First-principles data

compound & system & theory & remark & quadrupole coupling C_Q of ⁷¹Ga [MHz] & field-gradient asymmetry η \\
\hline
amorphous In-Ga oxide (In:Ga = 1:2) & Ga atom (bonded to 6 O; to 4 O without the defect; 2.92 Å from the defect) at interstitial H (charge +1; as a hydroxyl; nearest metals Ga at 2.3 Å, Ga at 2.7 Å, In at 2.7 Å, Ga at 2.8 Å and Ga at 2.9 Å) & DFT (r2SCAN) & such values missed their lab check; a learned potential made the glass; includes a lasting rearrangement of the glass & -11.5 & 0.33 \\